Computed values

r2SCAN on HSE06 geometries run on alpha-Al2O3 [R-3c], Hf on Al's site next to Zr on Al's site, charge +1, spin 1/2, about C3 symmetry, nucleus: Zr with 6 O at 2.02 to 2.18 Å, part of the defect and with the most spin finished: spin-up minus spin-down electron count in the atom's Voronoi cell = 0.425 electrons
transition-state theory on r2SCAN+rVV10 run on GeSe (amorphous), reaction Ge-Se + H2O → Ge-OH + H-Se of one molecule with one Ge-Se bond, one bond selected for low E_TS, r = 2.52 Å, CN(attacked Ge) = 3 Se, CN(leaving Se) = 2 Ge, θ(Ge–Se–Ge) = 89° (remark: not checked against measurements; a learned potential made the glass; the attacked bond doesn't fully break; a higher saddle may lie on the way; no tunnelling or back reaction) finished: common logarithm of the preexponential factor A in s⁻¹ (T = 900 °C, zero-point contribution included) = 12.6
HSE06 run on interstitial Cl in amorphous In-Ga oxide (In:Ga = 1:2), at a site where it rests at charge -1 as a chloride ion, with Cl bonded to Ga at 2.62 Å, In at 2.81 Å, In at 2.83 Å, Fermi level at the conduction band minimum, against ½Cl2 (remark: a learned potential made the glass; not checked against measurements; one site in one model) finished: defect formation energy, q = -1 = -0.68 eV
optB88-vdW//rev-vdW-DF2 run on NH2-covered Al/Ru-terminated RuAl(110), slab cell with a surface area of 1.01 nm² (remark: not checked against measurements) finished: average formation energy per adsorbate at a coverage of 13.8 nm⁻², relative to gas-phase NH3 and H2 = -0.14 eV
rev-vdW-DF2 run on SiH2I2 adsorbed on Si-terminated C54-TiSi2(111) precovered with 10.3 Cl per nm², 1.36 nm² cell (remark: the surface itself rearranges; the layer rearranges into a lower form than its reference; the layer has a lower arrangement that the search missed; may include a further rebuilding of the surface) finished: q_ads (Bader) = 0.03 e, work-function difference between the surface with and without the adsorbate = 0.03 eV, upper end of the adsorbate's harmonic vibrational spectrum = 2197 cm^-1
RPBE on r2SCAN geometries run on (100)-oriented Ge slab with a 2×1 reconstruction and every dimer atom singly terminated by Cl, recoil ejection of Ge from the surface, Ge given momentum along the outward surface normal, 4 Ge-Ge bonds to the rest of the surface, Δz = 3.28 Å below the highest atom, 1.28 nm² cell, 0 K (remark: the same calculation in r2SCAN missed its lab check on differences between elements' cohesive energies) finished: ΔE for removal of neutral Ge to infinity (all atoms frozen) = 6.02 eV
r2SCAN run on interstitially incorporated W in amorphous SiO2, charge state +2, averaged over the lowest-energy site in each cell (remark: this method missed its lab check; a learned potential made the glass) finished: first-neighbour distance of the W atom = 2.06 Å
transition-state theory on HSE06-D3(BJ)//r2SCAN+rVV10 with a ωB97M-V cluster correction run on α-cristobalite SiO2(101) at a hydroxyl coverage of 4.9 nm⁻² (one OH per silanol Si), reaction O-Sn(tBu)(NMe2)2* + H2O → O-Sn(tBu)(NMe2)(OH)* + HNMe2 (co-reactant's ligand exchange; following O-H* + Sn(tBu)(NMe2)3 → O-Sn(tBu)(NMe2)2* + HNMe2; the grafted Sn is bonded to one O of the surface), A_cell = 1.63 nm² (remark: r2SCAN+rVV10 missed its lab check on barriers; the products lie above the transition state) finished: base-10 logarithm of the forward reaction rate (s⁻¹ per vacant site) for the gaseous reactant at 1 Torr and 200 °C = 4.9, base-10 logarithm of the forward reaction rate (s⁻¹ per vacant site) for the gaseous reactant at 1 Torr and 300 °C = 4.3, base-10 logarithm of the forward reaction rate (s⁻¹ per vacant site) for the gaseous reactant at 1 Torr and 400 °C = 3.9, log10 surface reaction rate constant (s⁻¹, from the adsorbed state, 100 °C) = 7.7, log10 surface reaction rate constant (s⁻¹, from the adsorbed state, 200 °C) = 8.5, log10 surface reaction rate constant (s⁻¹, from the adsorbed state, 300 °C) = 9.1
DD-PBE0 run on H interstitial in amorphous In-Nb-O (In:Nb = 5:1) (remark: a learned potential made the glass; not checked against measurements; leaves out levels buried in the valence band; some of its traps are shallow in r2SCAN, and may ionise in a larger cell) finished: standard deviation of the filled Kohn-Sham defect-level position over sites, q = -1, as OH beside two trapped electrons = 0.30 eV
PBEsol on HSE06 geometries run on wurtzite AlN [P63mc, #186], aluminum vacancy paired with a silicon-for-aluminum substitution, charge -1, spin 1/2, about C1 symmetry, nucleus: Al with 4 N at 1.87 to 1.90 Å, 1.87 Å from the atom with the most spin, the lower in isotropic coupling's size of 2 such finished: ²⁷Al C_Q = 3.58 MHz, spin-up minus spin-down electron count in the atom's Voronoi cell = 0.003 electrons
r2SCAN+rVV10 run on hydroxyl-covered wurtzite-type ZnO(0001) bearing 5.6 bridge-bonded OH groups per square nanometer, surface O atom (bonded to Zn, and to In of the adsorbate; 0.7 Å above the adsorbate-free surface's top heavy atom) beside the adsorbed product of the step O-H* + In(NMe2)3 → O-In(NMe2)2* + HNMe2, θ = 0.92 nm⁻² (remark: the slab has an unscreened polarization field; the product may have lower forms) finished: O-Zn bond distance = 1.87 Å, O–In(ads) bond length = 1.98 Å
r2SCAN+rVV10 run on galena (PbS) [Fm-3m], Rh on Pb's site finished: Q_Bader(Rh), q = +1 = 0.68 e, Q_Bader(Rh), q = 0 = 0.58 e, Q_Bader(Rh), q = -2 = 0.04 e, Q_Bader(Rh), q = -3 = -0.14 e
r2SCAN run on β-Si3N4 [P63/m, #176], nitrogen vacancy paired with a carbon-for-silicon substitution, N site, CN = 3 (Si), d_avg = 1.73 Å, M = 1 μB (q = 0), 0 μB (q = -1), metastable at q = -1 finished: generalised configuration coordinate offset ΔQ between the 0 and -1 charge states = 2.63 amu^½ Å, largest single-atom relaxation between charge states 0 and -1 = 0.35 Å
rev-vdW-DF2 run on C on Se's site beside a vacancy of Se across the layer in free-standing monolayer 2H-MoSe2 (remark: such values missed their lab check) finished: (+/0) charge transition level above the VBM = -0.28 eV, (+/0) charge transition level below the CBM = 1.78 eV, ε(+1/0) vs. vacuum = -5.82 eV, (0/-) charge transition level above the VBM = 1.32 eV, (0/-) charge transition level below the CBM = 0.17 eV, ε(0/-1) vs. vacuum = -4.21 eV
r2SCAN+rVV10 run on perovskite modification of NaTaO3, film orientation: (001), biaxial strain: +2%, SG: P1 (remark: not checked against measurements) finished: strain energy referenced to the fully relaxed, stress-free cell = 47.7 meV per formula unit, avg. in-plane stress (tensile +, compressive −) = 6.0 GPa
RPBE//rev-vdW-DF2 run on C2H2* → CHC* + H* on the Al-terminated NiAl(100) surface finished: forward activation barrier from the adsorbed reactant = 1.54 eV, transition-state level on the energy profile, with the gas-phase reactant as zero = -0.99 eV
rev-vdW-DF2 run on Rh(CH2CHCH2)(CO)2 on the (211) surface of rhodium precovered with 7.5 oxygen atoms per nm², slab cell with a surface area of 1.07 nm² (remark: the layer rearranges into a higher form than its reference, and a lower one may exist) finished: shortest Rh-Rh bond length at the adsorbate/surface interface = 2.66 Å, nearest-neighbour C_ads–Rh_surf distance = 2.03 Å, longest intra-adsorbate Rh-C bond length = 2.26 Å, maximum C-C bond length within the adsorbate = 1.46 Å, d(C–O) in the adsorbate = 1.18 Å
r2SCAN with HSE06 band edges run on ordered Mg0.25Zn0.75Se [P-43m, #215], interstitial molybdenum atom, ordered alloy, under the most favorable growth conditions for the defect, Δμ_Mo = 0 eV relative to the elemental phase (remark: a lower state may be missing; not checked against measurements) finished: formation energy at the VBM for charge state +2 = 1.07 eV, formation energy at the VBM for charge state +1 = 2.53 eV, formation energy at the VBM for charge state 0 = 4.76 eV, formation energy at the VBM for charge state -1 = 7.54 eV, formation energy at the VBM for charge state -2 = 10.98 eV, defect formation enthalpy with the Fermi energy at midgap = 3.71 eV
PBEsol run on a-InGaZnO4 with 6.9 surface OH sites per nm², band of the O-H stretch of OH bonded to Ga and In (one mode per cell) at the reacting site after the step O-SiH2(NHtBu)* + H2O → O-SiH2(OH)* + tBuNH2 (earlier: SiH2(NHtBu)2 binds at O-H and loses NHtBu as tBuNH2), 1.2 nm² per periodic cell (remark: not checked against measurements; one small patch, and a learned potential made the glass; the product may have lower forms; rough, from few k-points) finished: infrared intensity per cell, sum of the two in-plane polarizations = 100 km/mol
BEEF-vdW on rescaled rev-vdW-DF2 geometries run on outward diffusion of F at the Al-terminated θ-CuAl2(001) surface, the most weakly bound atom of an adsorbed layer of 5.5 F atoms/nm² (4 per cell), with the others left on the surface, from its most stable site 2.15 to 5 Å deep to that up to 2.15 Å deep (remark: not checked against measurements; not the effective barrier, as the route passes a lower minimum that would trap the atom) finished: E_TS − E_IS without zero-point energy = 1.25 eV
PBEsol run on monoclinic ZrO2, space group P21/c, doped with lutetium (6.25% of cation sites) and containing 1.56% compensating oxygen vacancies, polar-phase (001) in-plane lattice, ε_∥ = +2%, this phase in its lowest-energy epitaxial orientation, single quasirandom Zr30Lu2O63 supercell (remark: not checked against measurements) finished: energy relative to the polar orthorhombic Pca2_1 film = -77.1 meV per formula unit
RPBE run on isolated Pt adatom on Au(111) under 3% biaxial compressive strain (remark: not checked against measurements) finished: lowest hopping diffusion barrier = 0.081 eV
DD-r2SCAN run on 4H-SiC, interstitial oxygen atom paired with the silicon vacancy, Si(h) site, total magnetization 0 μ_B (q = 0) and 1 μ_B (q = -1) (remark: the same atoms are lower as another defect; the spin is unsure; may be a broken-symmetry spin state; such values missed their lab check) finished: reorganisation energy λ for q = 0, starting at the q = -1 equilibrium geometry = 0.59 eV, mean number of phonons emitted (Huang–Rhys factor) on relaxing in charge state 0 from the charge -1 geometry = 12, energy of the effective phonon mode at charge 0, 1D configuration coordinate for the 0/-1 transition = 44 meV, reorganisation energy λ for q = -1, starting at the q = 0 equilibrium geometry = 0.41 eV, mean number of phonons emitted (Huang–Rhys factor) on relaxing in charge state -1 from the charge 0 geometry = 8.8, energy of the effective phonon mode at charge -1, 1D configuration coordinate for the 0/-1 transition = 39 meV
r2SCAN run on polar orthorhombic (Pca21) ZrO2 with La on 6.25% of the cation sites and compensating vacancies on 1.56% of the O sites, (111) epitaxial film, biaxial strain of 0%, alloy modelled by one Zr30La2O63 SQS, spatially uniform switching via a tetragonal structure (remark: the same calculation in r2SCAN+rVV10 missed its lab check; real films switch at far lower fields) finished: intrinsic E_c from the steepest slope of the path (forward) = 6.2 MV/cm, intrinsic coercive field for backward switching, from the steepest slope of the energy path = 4.2 MV/cm